Simulation summary

crystal	space group	theory	compression modulus [GPa]	observed
CsCl-type TmCd	Pm-3m, cubic	LAK	61	-
pyrite-type platinum diantimonide	Pa-3, cubic	r2SCAN+D4	122	-
NbIr	P4/mmm, tetragonal	LDA	297	bulk modulus 301 GPa (CuAu type)
cobalt triantimonide skutterudite	-	r2SCAN+D3	97	bulk modulus 93 GPa (skutterudite)